Calculations on 1/2⟨110⟩ edge dislocation with an He interstitial in cubic Al (aluminum) (space group Fm-3m) (b = 1/2⟨110⟩, line direction ⟨112⟩, slip plane (111), defect spacing of 9.8 Å along the line) with DFT-PBEsol yield a d_NN(He) at the dislocation core of 2.07 Å, a net charge of He at the dislocation core from Löwdin population analysis of 0.12 e, a distance of the lowest-energy site from the dislocation core centre of 2.3 Å and an excess Voronoi cell volume at its preferred segregation site in the solute-free core of 5.7 %.